crystal & symmetry & system & method & remark & result \\
\hline
barium orthotitanate & P2$_{1}$/c, #14 & Sm-for-Ba substitution, site 4e at 0.03 -0.0 0.3 & DFT-HSE06 & - & PL FWHM (300 K, hole capture, initial charge 0) 0.74 eV \\
manganese aluminate spinel & - & (110) surface, terminated by half a layer of Al, with O beneath, from the bulk band edges & r2SCAN+U & - & VBM depth below vacuum 5.73 eV \\
SrZnF$_{4}$ & I4$_{1}$/a, #88 & Sr-on-Zn antisite & r2SCAN with HSE06 band edges & - & no. of unpaired electrons for defect charge +1 1; no. of unpaired electrons for defect charge 0 0.00 \\
Ge$_{4}$SeS$_{3}$ & P$\bar{1}$, #2 & F-for-Se substitution, in the growth that favours it most & r2SCAN+rVV10 with HSE06 band edges & further charges may be stable & formation energy (E$_{F}$ = E$_{g}$/2) 1.24 eV \\
Na$_{2}$Cu$_{4}$S$_{3}$ & C2/m, #12 & Cu vacancy, site 4i at 0.48 0 0.62, in the growth that favours it most & r2SCAN with HSE06 band edges & - & defect formation energy ΔH$_{D}$,q (q = 0, E$_{F}$ = E$_{V}$) 0.06 eV; defect formation energy ΔH$_{D}$,q (q = -1, E$_{F}$ = E$_{V}$) 0.09 eV \\
Ge$_{0.733}$Cr$_{0.267}$Te & R3m, #160 & disordered solid solution & r2SCAN+rVV10 & - & average volume per atom 25.4 Å3/atom \\
Mg3TeSe2 & Cc & (010) surface, ending in MgTeSe over Mg & r2SCAN+rVV10 & - & surface relaxation Δz of the outer Te atoms (relative to the slab center, outward positive) 0.26 Å; surface relaxation Δz of the outer Se atoms (relative to the slab center, outward positive) 0.09 Å; surface relaxation Δz of the outer Mg atoms (relative to the slab center, outward positive) -0.48 Å \\
TbRhSn & P$\bar{6}$2m, #189 & neutral Rh vacancy, site 2d at 1/3 2/3 0.5, Rh-rich & DFT-r2SCAN & - & unrelaxed defect formation energy 1.76 eV; change in total magnetic moment excluding 4f moments 0.0 μ_B \\
TaSiAs & P4/nmm, #129 & dilute limit of Ga doping & DFT-r2SCAN & it replaces Si & enthalpy of solution at saturation 0.42 eV; misfit volume ΔV 1.7 Å³ per solute atom \\
TmIrSn & P-62m & (11-21) surface, ending in 2 Ir over 2 Tm and, on the other side, ending in IrSn over Tm & DFT-r2SCAN & - & mean E$_{surf}$ 1.29 J/m^2; azimuthally averaged mean surface stress (tensile > 0) 1.7 N/m \\
SmLi$_3$Sb$_2$ & P$\bar{3}$m1 & point defect $\mathrm{Mg_{Li}}$, 2d position, fractional coordinates 1/3, 2/3, 0.15, growth conditions that best promote this defect & r2SCAN with HSE06 band edges & - & formation energy (E$_{F}$ = E$_{g}$/2) 0.18 eV \\
gallium arsenide & - & diffusion of interstitial Li, 1+ charge state & DFT-HSE06 & - & E$_{m}$ (3D) 0.52 eV \\
In$_{3}$GaO$_{6}$ & R$\bar{3}$, #148 & (11$\bar{2}$0) surface, In-terminated, with O beneath, from the bulk band edges & DFT-r2SCAN & - & VBM depth below vacuum 6.25 eV \\
V0.75Ti0.25O2 & Pnma & random alloy & r2SCAN+U & - & mean nearest-neighbour V–O distance 1.94 Å; mean nearest-neighbour Ti–O distance 1.96 Å \\
stannite Cu$_{2}$HgSnSe$_{4}$ & I$\bar{4}$2m, #121 & dilute limit of Y doping & DFT-r2SCAN & it replaces Sn & enthalpy of solution at saturation 1.40 eV; misfit volume ΔV 7.0 Å³ per solute atom \\
diamond-cubic carbon & - & diffusion of interstitial vanadium, 1+ charge state & RPA+ on HSE06's orbitals & - & E$_{m}$ (3D) 3.13 eV \\